Computed values

When an Al atom occupying a Hf lattice site complexed with an Al atom occupying a Hf lattice site (Al$_\text{Hf}$–Al$_\text{Hf}$) in ferroelectric orthorhombic HfO$_2$ (charge -1, spin 1/2, about C1 symmetry, nucleus: Hf with 7 O at 2.03 to 2.30 Å, 2.2 Å from the atom with the most spin) is calculated with DFT-HSE06 (remark: this charge is never the stable one; the electron may be partly the host's own; the isotropic part lacks core polarization), the principal component of A(¹⁷⁷Hf) with the smallest absolute value is -10.8 MHz, the ¹⁷⁷Hf principal hyperfine coupling constant (middle by magnitude) is -11.3 MHz and the ¹⁷⁷Hf principal hyperfine coupling constant (largest in magnitude) is -12.2 MHz.